Compound  Symmetry  Theory  Remark  Result
CuNbF6  Fm-3m  r²SCAN  -  electric field gradient (EFG) V_zz at copper nuclei 0.00 ×10²¹ V/m²; electric field gradient (EFG) V_zz at niobium nuclei 0.00 ×10²¹ V/m²; electric field gradient (EFG) V_zz at fluorine nuclei 6.43 ×10²¹ V/m²; η_Q(F) 0.00
CoTiSe4  P2/m, no. 10  r2SCAN+rVV10  -  ratio of absorption cross-section to particle volume for a small sphere suspended in water at wavelengths of 400 to 700 nm 14 μm²/μm³; ratio of absorption cross-section to particle volume for a small sphere suspended in water at wavelengths of 700 to 1350 nm 5.3 μm²/μm³
Ni3Pt2Ga2  C2/m, no. 12  r²SCAN  metallic, and in good metals electrons carry most of the heat  bulk/shear modulus ratio 3.45; longitudinal sound velocity 4.55 km s⁻¹; shear sound velocity 2.08 km s⁻¹; mean sound velocity v_m 2.35 km s⁻¹; Debye temperature 297 K; minimum lattice thermal conductivity 0.88 W m⁻¹ K⁻¹
NaAgBe2F6  C2/c, no. 15  r²SCAN  -  cell volume per atom 11.6 A^3/atom
PdTe2Se4  Cmmm, no. 65  r2SCAN+rVV10  metallic, and in good metals electrons carry most of the heat  bulk/shear modulus ratio 3.53; longitudinal sound velocity 3.30 km s⁻¹; shear sound velocity 1.49 km s⁻¹; mean sound velocity v_m 1.68 km s⁻¹; Debye temperature 167 K; minimum lattice thermal conductivity 0.39 W m⁻¹ K⁻¹
CaMg14TiO16  Pmmm  HSE  -  largest sphere-integrated Ti moment magnitude 1.26 Bohr magnetons
Sr2Au3  Immm, no. 71  r²SCAN  -  single-crystal elastic constant C44 19.1 GPa; single-crystal elastic constant C55 24.3 GPa; single-crystal elastic constant C66 22.0 GPa
Sc3NiSi2  Pnma, no. 62  r²SCAN  -  single-crystal elastic constant C44 79.0 GPa; single-crystal elastic constant C55 54.4 GPa; single-crystal elastic constant C66 80.3 GPa
Nb3Cr3N  Fd-3m  r²SCAN  -  N NQCC (absolute value) 0.143 MHz; highest zero-field quadrupole resonance frequency of the N nuclei 0.107 MHz
Na5BaCl7  Cmcm, no. 63  r2SCAN+rVV10  -  Na–Cl nearest-neighbor distance 2.68 angstrom; Ba–Cl nearest-neighbor distance 3.03 angstrom
Cr3Co3B4  Amm2, no. 38  r²SCAN  -  net magnetic moment μ 0.27 μB per atom
Rb4CuAuAs2  C2/m, no. 12  r2SCAN+rVV10  -  hull distance 0.0 meV per atom; cohesive energy (E_coh) 2.68 eV per atom; mass density 5.07 g/cm3; formation energy per atom including spin-orbit coupling -0.502 eV per atom